Simulation summary

Compound; Symmetry; Case; Method; Remark; Electron affinity [eV]; expt.
zincblende GaN; -; (110) slab, film 4.8 angstroms in thickness; GGA-PBEsol; -; 4.3; GaN (P63mc): electron affinity = 4.1 eV (n-type)
Ga5As2Sb3; R3m; (11-20) surface, 4.3 Å film; GGA-PBEsol; -; 3.7; -
KAgBr2; P-3m1, No. 164; (10-10) slab, film 14.7 angstroms in thickness; HSE06@PBE; -; 3.1; -
anticotunnite Na2S; -; (010) slab, film 4.3 angstroms in thickness; LDA; -; 1.9; -
MgGeAs2; Pna2_1, No. 33; (010) slab, film 8.4 angstroms in thickness; PBEsol+D3; -; 4.2; -
Al2PAs; R3m, No. 160; (11-20) slab, film 3.9 angstroms in thickness; GGA-PBEsol; -; 3.8; -
SrZn2N2; P-3m1; (11-20) surface, 3.6 Å film; LDA; -; 3.0; -
InGaS2; -; sheet; r²SCAN; -; 4.2; -
AsSbCl3I3; P3, No. 143; sheet, 1 monolayer; r2SCAN+D3(BJ); doubtful; 3.9; -
SnS2; I-42d, No. 122; (110) slab, film 8.7 angstroms in thickness; GGA-PBE; -; 5.0; SnS2 (P-3m1): electron affinity = 4.2 eV
GeSb2Se2Te2; R3m, No. 160; sheet, 1 monolayer; r²SCAN; doubtful; 4.5; -
In2GaAs3; P3m1, No. 156; (11-20) slab, film 4.3 angstroms in thickness; r2SCAN+D3(BJ); -; 3.6; -
antifluorite Li2Te; Fm-3m, No. 225; (111) slab, film 11.3 angstroms in thickness; HSE06@PBE; -; 1.5; -
AlAs; -; (110) slab, film 18.1 angstroms in thickness; GGA-PBEsol; -; 4.5; AlAs (zincblende, F-43m): electron affinity = 3.5 eV (298 K)
LuF3; P-3m1, No. 164; (11-20) slab, film 3.9 angstroms in thickness; GGA-PBE; -; 2.3; -
YAlO3; R-3c, No. 167; (11-20) slab, film 10.6 angstroms in thickness; r²SCAN; -; 2.1; -